When Ni2AsI (R3m) (at 1.5 GPa) is calculated with rev-vdW-DF2, the density of states within about 0.2 eV of the Fermi level is 1.054 states/eV per atom and the mean Fermi velocity is 2.818 10⁵ m/s.